Calculated properties

Q: What does RPBE//rev-vdW-DF2 give for CH₂C(CH)OH* → CH₂COH* + CH* on Ir(111) (remark: not checked against measurements)?
A: The reaction energy (each species adsorbed separately) is -0.52 eV.

Task: estimate the HSE06-D3(BJ)//r²SCAN+rVV10 result for the reaction O-H* + MoO2Cl2 → O-MoO2Cl* + HCl at a full inhibitor layer of (dimethylamino)trimethylsilane (bound by SiMe3(NMe2) + H* → SiC3H9* + C2H7N; 2.7 per nm²), less one molecule per cell, on amorphous MoO3 with 4.1 OH per nm² (a model of molybdenum's native oxide) (1.46 nm² cell) (remark: not checked against measurements; a structure isn't fully relaxed; one patch of a glass that a learned potential made).
Answer: reaction energy (from the separated reactants to the separated products) -0.04 eV